formula, case, functional, remark, average initial-state O 1s core-level binding energy shift relative to the same atoms in the defect-free structure [eV]
amorphous InGaZnO4, "9 non-hydroxyl O atoms (those within 4 Å of the defect) at interstitial H (charge -1; as a hydroxyl; nearest metals Zn at 2.4 Å, Zn at 2.5 Å, Zn at 2.6 Å, In at 2.6 Å and Ga at 2.8 Å)", r2SCAN, "not checked against measurements; a learned potential made the glass; it may ionize in a larger cell; metals trap two of the electrons, and in HSE06 such forms are almost never as stable as charge +1; without the cell's charged background, about 0.2 eV higher per unit of positive charge", -0.06